Calculated properties

TASK on r²SCAN geometries gives Si (Fd-3m) with S on 3.12% of the Si sites (1.5×10²¹ cm⁻³) (periodic array of neutral dopants, at the undoped r2SCAN lattice, no spin-orbit coupling) (remark: not checked against measurements; its carriers are neither clearly free nor bound) a calculated in-gap impurity band centroid above the valence band edge of 1.10 eV, a calculated lower edge of the impurity band (IB) in the bandgap relative to E_V of 0.54 eV, a calculated in-gap impurity band top (VBM = 0) of 1.35 eV, a degree of filling of the impurity band in the forbidden gap of 96 %, a percentage sulfur character of the dopant-induced band in the gap of 15 % and a contribution from the neighbours of S to the impurity band in the band gap of 36 %.
r²SCAN+rVV10 predicts that a single W adatom on Ta(110) with Au in a quarter of its top layer (remark: the added element's arrangement is assumed) has a shortest interatomic distance to Ta at the top of the lowest hopping barrier of 2.37 Å, a vertical distance above the clean surface's outermost atom at the saddle of the minimum-barrier hop of 1.74 Å, a Bader charge at the saddle point of the lowest-barrier hop of -0.21 e and a Hirshfeld spin moment (absolute value) of the diffusing adatom at the top of the lowest hopping barrier of 0.00 μB.
HSE06 gives the Ir_Ga defect in monoclinic gallium(III) oxide (6-fold O-coordinated Ga site, mean distance 2.00 Å, total magnetic moment 2 μB for q = +2 and 1 μB for q = +1) a (2+/+) defect level above the top of the valence band of 1.07 eV and a (2+/+) defect level below the bottom of the conduction band of 3.14 eV.
RPBE predicts that interstitial Cl in PtSi (Pnma) (having pushed one Pt off its site) (remark: not checked against measurements; the crystal distorts easily, so it may depend on the cell; may depend on the cell's size) has a formation energy relative to the most stable Cl site in the extreme Pt-rich limit, where a native defect has zero formation energy of 2.49 eV, a formation energy relative to the most stable Cl site in the extreme Si-rich limit, where a native defect has zero formation energy of 2.18 eV and a formation energy above that of the most favorable Cl site, for chemical potentials at the middle of their allowed range of 2.20 eV.
r²SCAN predicts that an In atom (neighbours O at 2.07, 2.11, 2.12, 2.16 and 2.18 Å; nearest metal Zn at 3.00 Å; 5.28 Å from the defect) at an O vacancy holding one H (charge 0; as H on metal; the missing O was bonded to 2 Ga and 1 Zn; nearest metals Ga at 1.7 Å, Zn at 1.9 Å, Ga at 2.3 Å, Zn at 3.0 Å and In at 3.4 Å) in amorphous In-Ga-Zn oxide (In:Ga:Zn = 2:1:2) (remark: not checked against measurements; a learned potential made the glass; it may ionize in a larger cell; this method's Ga and In couplings were 30 to 70% too small in two measured radicals; the isotropic part lacks core polarization; this form is never the stable one in HSE06) has an isotropic hyperfine interaction with the indium-115 nucleus of 224 MHz, a principal ¹¹⁵In hyperfine coupling constant of least magnitude of 220 MHz, a ¹¹⁵In hyperfine coupling tensor principal component (intermediate in magnitude) of 221 MHz and a principal ¹¹⁵In hyperfine coupling constant of greatest magnitude of 231 MHz.
ωB97M-V/SMD//B3LYP-D4 predicts that the second intermediate in the aqueous oxidation of the Ge-Ge bond of GeH(OH)2-GeH3 (a cluster model of germanium) by H2SO5 (3 further explicit waters, etchant at 1 mol/L, its parts already together, multistep oxidation; at this point: adduct) has a Ge-Ge Wiberg bond order (bond to the leaving group) of 0.93, an IAO-derived charge of the germanium center of 1.01 e and a leaving-germanium IAO charge of 0.29 e.
DD-RSH-CAM gives a vanadium atom occupying a Zn lattice site in cubic zinc sulphide (remark: this method missed its lab check on levels) a no-phonon line energy for hole trapping by the defect in charge state 0 of 2.06 eV, a lattice relaxation energy for hole capture by the 0 charge state of 0.51 eV, an average phonon energy for hole capture in charge state 0 of 36 meV, a lower-bound Huang-Rhys factor for capture of a hole by the defect with charge 0 of 14.2, a classical barrier height E_b for nonradiative h⁺ capture at q = 0 of 1.17 eV and an emission peak energy for radiative hole capture in charge state 0 of 1.55 eV.
RPBE//rev-vdW-DF2 predicts that Si3H8 adsorbed on Si-terminated CoSi2(111) precovered with 4.0 (Cp) per nm² (1.49 nm² cell) (remark: the same calculation in rev-vdW-DF2 missed its lab check on clean surfaces; the layer has a lower arrangement that the search missed) has an E_ads (negative if bound) of 0.29 eV.
HISS gives the H_i defect in zinc blende boron nitride (N↑ − N↓ equivalent to 1 μB at q = 0 and 0 μB at q = -1, higher-lying local minimum at q = -1) (remark: such values missed their lab check) a PL band width W(0 K) for hole capture by the -1 state of 0.85 eV.
HSE06 gives the (Ta_Hf–N_i) defect complex in monoclinic hafnia (P21/c) (lowest-energy structure taken separately for each charge) (remark: the pair may not be bound; not checked against measurements) a change in defect formation energy at -1.5% volumetric strain under hydrostatic deformation, charge state +2, Fermi level at the VBM of -36 meV, a change in defect formation energy at +1.5% volumetric strain under hydrostatic deformation, charge state +2, Fermi level at the VBM of 14 meV, an E_form(ε_biax = -2%) − E_form(ε_biax = 0), (001) plane, q = +2, E_F = E_V of -64 meV, an E_form(ε_biax = +2%) − E_form(ε_biax = 0), (001) plane, q = +2, E_F = E_V of -9 meV, a change in defect formation energy at -1% strain under uniaxial stress along [100], charge state +2, Fermi level at the VBM of -68 meV and a change in defect formation energy at +1% strain under uniaxial stress along [100], charge state +2, Fermi level at the VBM of 68 meV.
r²SCAN+rVV10 gives the etch step (*Ge)(*Si)(*SiF)GeF + HF(g) → (*Ge)(*SiF)GeF2 + *SiH (HF breaking the Ge-Si back bond) on F-covered Si0.5Ge0.5(100) surface (2×1, 1 F on each dimer atom) (at the Ge initially bonded to F (1.75 Å), Si (2.40 Å), Si (2.47 Å) and Ge (2.44 Å), breaking its 2.40 Å bond, 1.22 nm² cell) (remark: one random arrangement of the alloy) a Ge-F distance at the transition state (a bond that the reaction forms) of 1.97 Å, a Si-H distance at the transition state (a bond that the reaction forms) of 1.90 Å, a fluorine–hydrogen separation in the transition state for the bond that breaks of 1.10 Å, a germanium–silicon separation in the transition state for the bond that breaks of 3.00 Å and a ν_imag(TS) (lower bound) of 588 1/cm.
HISS gives Si on C's site near the interface of SiO2 on 4H-SiC(1-100) (2.1 Å into the 4H-SiC from interface 2, at a site bonded to 4 Si, Fermi level at the VBM of 4H-SiC, against Si and graphite) (remark: one site in one model; includes a wider rearrangement of the stack; its rebonding leaves an atom further out short of a bond; not converged with the cell's size; not checked against measurements) an E^f (q = +4) of 1.86 eV.